Simulation summary

alpha-Al2O3 [R-3c], interstitial N, charge 0, spin 1/2, about C1 symmetry, nucleus: Al with 5 O at 1.80 to 2.00 Å and 1 N at 2.04 Å, 2.04 Å from the atom with the most spin by PBEsol on HSE06 geometries (remark: the isotropic part lacks core polarization) → a_iso(²⁷Al) 55.3 MHz, ²⁷Al dipolar hyperfine coupling b (A∥ = a_iso + 2b) 6.94 MHz
wurtzite AlN [P63mc], Ge on N's site, charge 0, spin 1/2, about C1 symmetry, nucleus: Al with 3 N at 1.88 to 1.89 Å and 1 Ge at 2.26 Å, 2.26 Å from the atom with the most spin by hybrid DFT (HSE06) (remark: the isotropic part lacks core polarization) → a_iso(²⁷Al) -14.5 MHz, ²⁷Al dipolar hyperfine coupling b (A∥ = a_iso + 2b) 0.59 MHz